ML SnSe (structure type: SnS), with +2% strain applied along armchair at constant zigzag lattice parameter, initialized polar and then relaxed; r²SCAN (remark: not checked against measurements); length of the armchair lattice vector: 4.701 Å; length of the zigzag lattice vector: 4.158 Å; vertical distance between the topmost and bottommost atoms: 2.91 Å; polar metal displacement (armchair direction): 0.496 Å; in-plane component of the 2D polarization: 368 pC/m; effective charge per metal atom averaged over the polar displacement: 4.5 e
an SnS-type monolayer of GeSe, at +2% biaxial strain, relaxed from a polar start; LDA (remark: not checked against measurements); length of the armchair lattice vector: 4.106 Å; length of the zigzag lattice vector: 3.991 Å; vertical distance between the topmost and bottommost atoms: 2.58 Å; polar metal displacement (armchair direction): 0.299 Å; in-plane component of the 2D polarization: 312 pC/m; effective charge per metal atom averaged over the polar displacement: 5.3 e
ML SnTe (structure type: SnS), -1% equibiaxial strain, relaxation seeded with a polar structure; r2SCAN+rVV10 (remark: not checked against measurements); length of the armchair lattice vector: 4.559 Å; length of the zigzag lattice vector: 4.456 Å; vertical distance between the topmost and bottommost atoms: 3.08 Å; polar metal displacement (armchair direction): 0.168 Å; in-plane component of the 2D polarization: 187 pC/m; effective charge per metal atom averaged over the polar displacement: 7.1 e
ML GeS (structure type: SnS), with +4% strain applied along armchair at constant zigzag lattice parameter, initialized polar and then relaxed; r²SCAN (remark: not checked against measurements); length of the armchair lattice vector: 4.878 Å; length of the zigzag lattice vector: 3.535 Å; vertical distance between the topmost and bottommost atoms: 2.59 Å; polar metal displacement (armchair direction): 0.836 Å; in-plane component of the 2D polarization: 569 pC/m; effective charge per metal atom averaged over the polar displacement: 3.7 e